## orthorhombic CaLaPdZn2 (Imm2, orthorhombic), biaxially strained by +2.4% in the (100) plane
SevenNet-l3i5 (machine-learned potential) results
E_strained − E_unstrained: 5.700 meV per atom
mean in-plane normal stress in the tension-positive convention: 1.578 GPa

## rhombohedral As3In4Sb (R3m, rhombohedral), biaxially strained by -1% in the (0001) plane
PET-OMAD-S (machine-learned potential) results
E_strained − E_unstrained: 1.883 meV per atom
mean in-plane normal stress in the tension-positive convention: -1.018 GPa

## LN-type zinc metastannate, (11-20) in-plane biaxial strain of +3%, no out-of-plane cell relaxation
PBEsol results
E_strained − E_unstrained: 23.63 meV per atom
mean in-plane normal stress in the tension-positive convention: 10.43 GPa

## cubic InIrMgZr (F-43m, cubic), biaxially strained by +3% in the (001) plane
LDA results
E_strained − E_unstrained: 10.84 meV per atom
mean in-plane normal stress in the tension-positive convention: 3.583 GPa

## trigonal AuIn2Pd (P-3m1, trigonal), biaxially strained by +1.5% in the (0001) plane
PET-OMat-S (machine-learned potential) results
E_strained − E_unstrained: 2.907 meV per atom
mean in-plane normal stress in the tension-positive convention: 1.400 GPa

## PbTiF6 (Fm-3m), +1.5% uniaxial strain along [001]
PBEsol results
E_strained − E_unstrained: 1.706 meV per atom
σ_uniaxial (tensile > 0): 1.740 GPa

## AlN (Fm-3m), +0.5% biaxial strain in the (001) plane
MEAM (force field) results
E_strained − E_unstrained: 0.684 meV per atom
mean in-plane normal stress in the tension-positive convention: 2.524 GPa

## Sc2InN3 (P-3m1), +0.5% uniaxial strain along [0001]
r²SCAN results
E_strained − E_unstrained: 0.293 meV per atom
σ_uniaxial (tensile > 0): 1.851 GPa

## YScAu2Ge2 (P3m1), +1.6% biaxial strain in the (0001) plane
PBEsol results
E_strained − E_unstrained: 7.527 meV per atom
mean in-plane normal stress in the tension-positive convention: 3.836 GPa

## MgBi2O6 (P42/mnm), -0.5% biaxial strain in the (001) plane
PBEsol results
E_strained − E_unstrained: 0.412 meV per atom
mean in-plane normal stress in the tension-positive convention: -1.040 GPa

## rhombohedral Cd3Mg2Te5 (R3m, rhombohedral), biaxially strained by -2% in the (10-10) plane
PET-OMat-S+D3(BJ) (machine-learned potential) results
E_strained − E_unstrained: 4.397 meV per atom
mean in-plane normal stress in the tension-positive convention: -1.065 GPa

## CoPd3 (P4/mmm), +2% biaxial strain in the (001) plane
MEAM (force field) results
E_strained − E_unstrained: 7.853 meV per atom
mean in-plane normal stress in the tension-positive convention: 4.275 GPa

## trigonal MgS2Zn (P3m1, trigonal), ε_[1-100] = +3%, uniaxial
MS1 results
E_strained − E_unstrained: 5.258 meV per atom
σ_uniaxial (tensile > 0): 2.506 GPa

## titanium dioxide(B) (C2/m, monoclinic), ε_[010] = +0.5%, uniaxial
PET-MAD-S 1.6 (machine-learned potential) results
E_strained − E_unstrained: 0.214 meV per atom
σ_uniaxial (tensile > 0): 1.142 GPa

## orthorhombic Al6As5P (C222, orthorhombic), biaxially strained by -1.5% in the (001) plane
OFR2 results
E_strained − E_unstrained: 3.970 meV per atom
mean in-plane normal stress in the tension-positive convention: -1.834 GPa

## cubic LiNiScSi (F-43m, cubic), biaxially strained by +1.2% in the (001) plane
Hartree-Fock results
E_strained − E_unstrained: 1.890 meV per atom
mean in-plane normal stress in the tension-positive convention: 1.749 GPa